Formula	Symmetry	Case	Theory	Computed VBM–CBM gap [eV]
Br6 Cs1 K1 W1	F-43m, no. 216	-	PBEsol+SOC	0.00
Ag1 Cd1 Li1 S4 Si1	I-4, no. 82	-	evGW0@r2SCAN	3.28
Co3 Ni1 Pd2 Pt2	I-4m2, no. 119	+1.5% biaxial strain in the (100) plane, other dimensions held	PBEsol	0.00
Ni7 Sn1	Fm-3m, no. 225	-	r2SCAN	0.00